DFT results

GGA-PBEsol run on cubic GeS (space group Fm-3m) finished: Hill shear modulus = 54.27 GPa, isotropic Young's modulus in the Voigt–Reuss–Hill (VRH) scheme = 130.6 GPa, stiffness matrix element C11 = 202.7 GPa, stiffness matrix element C12 = 8.77 GPa, stiffness matrix element C44 = 36.03 GPa, Poisson's ratio νH in the Hill approximation = 0.203
PET-OMAD-S (machine-learned potential) run on Mo2Ba3O7 (space group I4/mmm) finished: Hill shear modulus = 64.06 GPa, isotropic Young's modulus in the Voigt–Reuss–Hill (VRH) scheme = 166.6 GPa, stiffness matrix element C11 = 255.3 GPa, stiffness matrix element C12 = 92.27 GPa, stiffness matrix element C13 = 87.29 GPa, stiffness matrix element C33 = 213.8 GPa
r²SCAN run on Cs2MoCdF6 (space group Fm-3m) (remark: doubtful) finished: Hill shear modulus = 15.77 GPa, isotropic Young's modulus in the Voigt–Reuss–Hill (VRH) scheme = 42.14 GPa, stiffness matrix element C11 = 69.32 GPa, stiffness matrix element C12 = 29.66 GPa, stiffness matrix element C44 = 13.52 GPa, Poisson's ratio νH in the Hill approximation = 0.336
GGA-PBEsol run on SnGe (space group F-43m) finished: Hill shear modulus = 29.74 GPa, isotropic Young's modulus in the Voigt–Reuss–Hill (VRH) scheme = 75.04 GPa, stiffness matrix element C11 = 81.23 GPa, stiffness matrix element C12 = 38.11 GPa, stiffness matrix element C44 = 36.89 GPa
GFN1-xTB (tight binding) run on wurtzite InAs (space group P63mc) finished: Hill shear modulus = 13.67 GPa, isotropic Young's modulus in the Voigt–Reuss–Hill (VRH) scheme = 37.77 GPa, stiffness matrix element C11 = 71.48 GPa, stiffness matrix element C12 = 46.75 GPa, stiffness matrix element C13 = 38.05 GPa, stiffness matrix element C33 = 91.07 GPa [measured: InAs (F-43m): Young's modulus = 76 GPa (polycrystal); InAs (zincblende, F-43m): shear modulus = 31.4 GPa (isotropic polycrystal average)]
PET-MAD-S 1.6 (machine-learned potential) run on BaKF3 (space group Pm-3m) finished: Hill shear modulus = 15.61 GPa, isotropic Young's modulus in the Voigt–Reuss–Hill (VRH) scheme = 42.25 GPa, stiffness matrix element C11 = 143.8 GPa, stiffness matrix element C12 = -0.06 GPa, stiffness matrix element C44 = 1.10 GPa, Poisson's ratio νH in the Hill approximation = 0.353
MACE-MPA-0 (machine-learned potential) run on Ga3Au (space group Amm2) finished: Hill shear modulus = 7.46 GPa, isotropic Young's modulus in the Voigt–Reuss–Hill (VRH) scheme = 21.29 GPa, Poisson's ratio νH in the Hill approximation = 0.428, longitudinal sound velocity vl (polycrystalline) = 2.567 km/s, polycrystalline shear wave velocity = 0.913 km/s, θD from elastic constants = 116.1 K
PET-OMat-S (machine-learned potential) run on NbTa2N3 (space group P63/mmc) finished: Hill shear modulus = 180.4 GPa, isotropic Young's modulus in the Voigt–Reuss–Hill (VRH) scheme = 455.0 GPa, stiffness matrix element C11 = 495.9 GPa, stiffness matrix element C12 = 207.0 GPa, stiffness matrix element C13 = 199.6 GPa, stiffness matrix element C33 = 676.4 GPa
PET-MAD-S 1.6 (machine-learned potential) run on LiAsSe2 (space group P4/mmm) finished: Hill shear modulus = 30.84 GPa, isotropic Young's modulus in the Voigt–Reuss–Hill (VRH) scheme = 79.33 GPa, total energy with respect to the C2/m structure = 141.6 meV per atom, Poisson's ratio νH in the Hill approximation = 0.286, longitudinal sound velocity vl (polycrystalline) = 4.507 km/s, polycrystalline shear wave velocity = 2.467 km/s
EAM (force field) run on Ag5Au3 (space group Pm) finished: Hill shear modulus = 32.50 GPa, isotropic Young's modulus in the Voigt–Reuss–Hill (VRH) scheme = 89.13 GPa
PET-OMAD-S (machine-learned potential) run on W3HfSi8 (space group Cmmm) finished: Hill shear modulus = 139.8 GPa, isotropic Young's modulus in the Voigt–Reuss–Hill (VRH) scheme = 337.4 GPa
SevenNet-l3i5 (machine-learned potential) run on ZnPtMg2 (space group P4/mmm) (remark: doubtful: it relaxed to a cell whose proportions differ from the given one's by over 8%) finished: Hill shear modulus = 13.80 GPa, isotropic Young's modulus in the Voigt–Reuss–Hill (VRH) scheme = 39.28 GPa, stiffness matrix element C11 = 100.4 GPa, stiffness matrix element C12 = 98.08 GPa, stiffness matrix element C13 = 79.39 GPa, stiffness matrix element C33 = 81.71 GPa